Computed values

PBEsol+SOC gives Co2Ir2Rh (space group P4/m) (superlattice period 1 + 1) a magnetic moment per atom of 0.6 Bohr magnetons per atom.